Within r²SCAN, zirconium oxide (ZrO2) (Pca21) (polar o-phase (b < c < a setting), uniaxial tensile stress along [010], lateral stresses relaxed) (remark: not checked against measurements) is found to have an engineering tensile strain at the peak stress of 15 %.